Computed values

HSE predicts that a C substitutional on O neighboring a Zr substitutional on Hf in HfO₂ (Pca2₁) (charge +1, spin 1/2, on the O site with 4 Hf at a mean 2.18 Å, about C1 symmetry, nucleus: Hf with 6 O at 2.02 to 2.35 Å and 1 C at 2.52 Å, 2.52 Å from the atom with the most spin) (remark: the electron may be partly the host's own) has an integrated spin magnetization in the atom's Voronoi volume of 0.038 electrons, a net s-electron spin within the atom's projector augmented-wave sphere of 0.001 electrons, a p contribution to the site's PAW-sphere spin magnetisation of 0.004 electrons and a N_d↑ − N_d↓ in the atom's PAW sphere of 0.023 electrons.
r2SCAN+rVV10 predicts that an Al atom (bonded to 2 C and Cl, and to O of the surface) of intact adsorbed AlMe2Cl on α-quartz SiO2(10-10) with 7.6 vicinal silanols per nm² (coverage 0.76 per nm²) has a min. Al-C bond distance of 1.95 Å, a max. Al-C bond distance of 1.96 Å, an internuclear distance of the aluminum-chlorine bond of 2.20 Å, an Al–O bond length to the surface of 1.92 Å and a vertical position with respect to the top non-H surface atom prior to adsorption of 1.8 Å.